Co1 Ir4 (space group R$\bar{3}$m, no. 166) | PET-OMat-S (machine-learned potential) | shear modulus (Hill average): 188.1 GPa | Young's modulus (Hill average): 465.4 GPa | elastic constant C11: 587.4 GPa | elastic constant C12: 168.6 GPa | elastic constant C13: 141.7 GPa | elastic constant C33: 578.4 GPa
Ca2 Ir1 Sr1 (space group Cmcm, no. 63) | PET-MAD-S 1.6 (machine-learned potential) | shear modulus (Hill average): 15.55 GPa | Young's modulus (Hill average): 39.05 GPa | Poisson's ratio (Hill average): 0.256 | longitudinal speed of sound in a polycrystal: 3.136 km/s | transverse speed of sound in a polycrystal: 1.796 km/s | elastic Debye temperature: 189.1 K
Cd3 Hg9 S10 Se2 (space group Pm, no. 6) | Stillinger-Weber (force field) | shear modulus (Hill average): 26.87 GPa | Young's modulus (Hill average): 70.69 GPa | highest zone-centre vibration of the computed cell: 358.0 cm⁻¹ | energy of mixing from Cd6S5Se and Hg6S5Se in the R3m structure: 0.716 meV/atom | Poisson's ratio (Hill average): 0.315 | longitudinal speed of sound in a polycrystal: 3.743 km/s
Fe4NiAl3 (space group Cmmm) | LDA (remark: doubtful) | shear modulus (Hill average): 125.7 GPa | Young's modulus (Hill average): 317.5 GPa | highest zone-centre vibration of the computed cell: 427.4 cm⁻¹ | Poisson's ratio (Hill average): 0.263 | longitudinal speed of sound in a polycrystal: 7.472 km/s | transverse speed of sound in a polycrystal: 4.239 km/s
FeCo2Ni (space group P3m1) | MACE-MPA-0 (machine-learned potential) | shear modulus (Hill average): 69.38 GPa | Young's modulus (Hill average): 183.9 GPa | elastic constant C11: 275.9 GPa | elastic constant C12: 144.8 GPa | elastic constant C13: 98.21 GPa | elastic constant C33: 349.7 GPa
As1 Co4 Ga2 Nb4 Sb1 (space group I$\bar{4}$, no. 82) | MACE-MPA-0 (machine-learned potential) | shear modulus (Hill average): 75.08 GPa | Young's modulus (Hill average): 197.3 GPa | highest zone-centre vibration of the computed cell: 250.0 cm⁻¹ | energy of mixing from Nb2Co2GaSb and Nb2Co2GaAs in the I-42d structure: 2.591 meV/atom | Poisson's ratio (Hill average): 0.314 | longitudinal speed of sound in a polycrystal: 5.873 km/s
Mo1 Nb2 Ta1 W2 (space group C2/m, no. 12) | PET-MAD-S 1.6 (machine-learned potential) | shear modulus (Hill average): 67.12 GPa | Young's modulus (Hill average): 178.2 GPa | highest zone-centre vibration of the computed cell: 222.3 cm⁻¹ | energy of mixing from TaNb2Mo3 and TaNb2W3 in the P2/m structure: 0.036 meV/atom | Poisson's ratio (Hill average): 0.327 | longitudinal speed of sound in a polycrystal: 4.376 km/s
Cd1 In1 Li1 Se3 (space group P1, no. 1) | MACE-MPA-0 (machine-learned potential) | shear modulus (Hill average): 14.01 GPa | Young's modulus (Hill average): 36.67 GPa | Poisson's ratio (Hill average): 0.309 | longitudinal speed of sound in a polycrystal: 3.294 km/s | transverse speed of sound in a polycrystal: 1.733 km/s | elastic Debye temperature: 190.1 K
Ag1 Cu5 O2 (space group Cm, no. 8) | MACE-MPA-0 (machine-learned potential) | shear modulus (Hill average): 20.95 GPa | Young's modulus (Hill average): 58.57 GPa | highest zone-centre vibration of the computed cell: 485.9 cm⁻¹ | Poisson's ratio (Hill average): 0.398 | longitudinal speed of sound in a polycrystal: 4.013 km/s | transverse speed of sound in a polycrystal: 1.654 km/s
S2 Se3 Si1 Y6 (space group C2/m, no. 12) | PET-MAD-S 1.6 (machine-learned potential) | shear modulus (Hill average): 41.60 GPa | Young's modulus (Hill average): 105.2 GPa | Poisson's ratio (Hill average): 0.265 | longitudinal speed of sound in a polycrystal: 5.039 km/s | transverse speed of sound in a polycrystal: 2.850 km/s | elastic Debye temperature: 330.4 K
ScTeSe (space group Cmcm) | PET-OMAD-S (machine-learned potential) | shear modulus (Hill average): 30.43 GPa | Young's modulus (Hill average): 75.12 GPa | Poisson's ratio (Hill average): 0.234
MgIn2SeSTe2 (space group P1) | HSE06 | shear modulus (Hill average): 14.53 GPa | Young's modulus (Hill average): 36.91 GPa | energy of mixing from MgIn2Se2Te2 and MgIn2S2Te2 in the C2 structure: 0.179 meV/atom | Poisson's ratio (Hill average): 0.270 | longitudinal speed of sound in a polycrystal: 3.160 km/s | transverse speed of sound in a polycrystal: 1.773 km/s